DFT results

According to RPBE on rescaled r2SCAN geometries, a freestanding 1.12 nm (101) film of copper dialuminide (CuAl2) (I4/mcm, No. 140) (18-atomic-layer slab, Al-terminated on both sides, unrelaxed spacing of 0.34 Å to the subsurface Cu layer, ordered F adlayer of 4.3 atoms/nm² on the top surface) (remark: not checked against measurements; for the clean film: partly reconstructed from the ideal cut) has an adsorption energy per F atom relative to ½ F2 (negative = bound, no ZPE) of -4.08 eV.

According to r2SCAN, a freestanding 0.72 nm (0001) film of tantalum(III) nitride (TaN) (P-6m2, No. 187) (5 atomic planes, Ta termination on each side, ordered F adsorption on the top surface at 6.7 atoms nm⁻²) (remark: not checked against measurements; magnetic here, unlike the bulk, perhaps spuriously; not relaxed again in its lowest spin state) has an adsorption energy per F atom relative to ½ F2 (negative = bound, no ZPE) of -5.24 eV.